Simulation summary

compound	space group	case	experiment	functional	remark	result
Br2NNaRb4	R-3m	-	-	vdW-DF-C09	-	density of states within about 0.2 eV of the Fermi level 0.615 states/eV per atom
Cl6Li2RbY	R-3	[0001], [1-100] shear strain component = +1.8%	-	HSE06 hybrid DFT	without LO-TO splitting	highest zone-center phonon frequency 314 cm-1
PdSi2Zr2	Immm	-	-	DFT-LDA	-	density of states within about 0.2 eV of the Fermi level 0.651 states/eV per atom
F6PbZn	R-3	uniaxial strain ∥ [1-100]: +1%	-	DFT (PBEsol)	-	lowest optical phonon at the zone centre (negative if imaginary) 104.9 cm⁻¹
At3KRb2	P-3m1	-	-	r2SCAN meta-GGA	-	static dielectric constant 5
Ga2MgN4Si	I-42m	(001) plane strained biaxially by +3%, remaining dimensions unchanged	-	r2SCAN meta-GGA	-	calculated smallest direct gap 2.974 eV
Co5Ni	P4/mmm	-	-	DFT (PBEsol)	-	density of states within about 0.2 eV of the Fermi level 1.077 states/eV per atom; spin polarisation near the Fermi level -71.85 %; shear modulus (Hill average) 120.5 GPa; Young's modulus (Hill average) 310.6 GPa; elastic constant C11 445.2 GPa; elastic constant C12 98.78 GPa
MgIn2ZnF6	Fm-3m	-	-	DFT-LDA	-	volume 13 Å³/atom
AgInSiS4	I-4	-	-	mBEEF	-	formation energy -0.6 eV/atom
Al2GaN4Sc	Cmmm	-	-	DFT (PBEsol)	-	formation energy -1.1 eV/atom
CuMgScSn	F-43m	in the unit cell of MgScPdSn	-	DFT (PBEsol)	doubtful: two programs disagree under PBEsol	electron-phonon coupling constant λ 0.344
AlAuCaZn	Cmc21	-	-	DFT (PBEsol)	-	formation energy -0.5 eV/atom
Ga2In2TeS3Se2	P1	-	-	DFT (PBEsol)	-	volume 26 Å³/atom
CuAl2AsSe2	I-4m2	-	-	r2SCAN meta-GGA	-	lattice constant a 3.954 Å; lattice constant c 16.90 Å; density 4.404 g/cm³; mean distance to the nearest neighbour 2.424 Å
Al4InSb5	I-4m2	-	-	HSE06 hybrid DFT	doubtful	mean electron effective mass 0.29 m_e
Cu2GeHgS2Se2	Fmm2	-	-	PET-OMAD-S (machine-learned potential)	without LO-TO splitting	highest zone-center phonon frequency 327 cm-1
Nb2Se	P4/nmm	-	-	rev-vdW-DF2	-	density of states within about 0.2 eV of the Fermi level 0.627 states/eV per atom; shear modulus (Hill average) 43.96 GPa; Young's modulus (Hill average) 111.4 GPa; elastic constant C11 232.5 GPa; elastic constant C12 100.3 GPa; elastic constant C13 30.20 GPa
InGa3As4	P-43m	-	In0.25Ga0.75As (alloy, F-43m): band gap = 1.18 eV (film, strained on GaAs, optical measurement)	HSE06 hybrid DFT	-	calculated band gap 0.9 eV
Pb4S3Se2Zn	I4mm	-	-	optB88-vdW	-	volume 28 Å³/atom
I2Mg2SSb2Se3	Cm	-	-	vdW-DF	-	energy of mixing from MgSbSe2I and MgSbS2I in the C2/m structure -0.483 meV/atom
AuNO2F6	P2/m	at 2 GPa	-	SevenNet-0+D3(BJ) (machine-learned potential)	-	lowest optical phonon at the zone centre (negative if imaginary) -32.67 cm⁻¹
AuBr2ClRb4	P2/m	-	-	optB88-vdW	doubtful	hole mass (harmonic mean over directions) 2.196 m_e
LaN2Ti	R-3m	-	-	DFT (PBEsol)	-	phonon-limited resistivity at 300 K 22 μΩ cm
Fe2NaTe4Tl	C2	-	-	PET-OMat-S (machine-learned potential)	doubtful: it relaxed to a cell whose proportions differ from the given one's by over 8%	formation energy -0.2 eV/atom
Rb4ZnSb2	R-3m	-	-	r2SCAN meta-GGA	-	formation energy -0.6 eV/atom
AlB4Cd	Immm	-	-	DFT (PBEsol)	without LO-TO splitting	highest zone-center phonon frequency 837 cm-1
Cd3SSeTe	Imm2	-	-	DFT (PBEsol)	-	lowest optical phonon at the zone centre (negative if imaginary) 34.18 cm⁻¹
corundum vanadium(III) oxide	R-3c	-1% isotropic strain within the (10-10) plane	-	DFT (PBEsol)	-	lowest optical phonon at the zone centre (negative if imaginary) 222.1 cm⁻¹
NbFe4Pd	F-43m	-	-	DFT (PBEsol)	without LO-TO splitting	highest zone-center phonon frequency 372 cm-1
Co4FeMn	P6/mmm	uniaxial strain ∥ [0001]: -1.2%	-	DFT (PBEsol)	doubtful	net magnetic moment 0.6 μB/atom
CaCdK2Sb2	P-4m2	uniaxial strain ∥ [100]: +1.2%	-	PET-MAD-S 1.6 (machine-learned potential)	-	energy relative to the unstrained cell 0.622 meV/atom; uniaxial stress, positive in tension 0.486 GPa
Al3GaC2O2	Fmm2	-1.6% uniaxial strain along [010]	-	r2SCAN meta-GGA	-	calculated band gap 1.2 eV